Within r2SCAN, YCrFe₁₁ [Imm2] is found to have a single-crystal elastic constant C11 of 242 GPa, a single-crystal elastic constant C12 of 77.7 GPa, a single-crystal elastic constant C13 of 83.3 GPa, a single-crystal elastic constant C22 of 236 GPa, a single-crystal elastic constant C23 of 79.4 GPa and a single-crystal elastic constant C33 of 269 GPa.
Within r2SCAN, LaVO4 [P4/nbm] is found to have a single-crystal elastic constant C11 of 181 GPa, a single-crystal elastic constant C12 of 95.8 GPa, a single-crystal elastic constant C13 of 105 GPa, a single-crystal elastic constant C33 of 207 GPa, a single-crystal elastic constant C44 of 71.6 GPa and a single-crystal elastic constant C66 of 47.2 GPa.
Nb₄MoSe₉S [R3m] was studied in r2SCAN+rVV10, where its single-crystal elastic constant C11 equals 158 GPa, its single-crystal elastic constant C12 equals 54.2 GPa, its single-crystal elastic constant C13 equals 11.0 GPa, its single-crystal elastic constant C33 equals 46.1 GPa, its single-crystal elastic constant C44 equals 12.3 GPa and its single-crystal elastic constant C14 equals -3.1 GPa.
Within r2SCAN, MgFePd₆ [P4/mmm] is found to have a single-crystal elastic constant C11 of 197 GPa, a single-crystal elastic constant C12 of 143 GPa, a single-crystal elastic constant C13 of 142 GPa, a single-crystal elastic constant C33 of 198 GPa, a single-crystal elastic constant C44 of 81.7 GPa and a single-crystal elastic constant C66 of 79.6 GPa.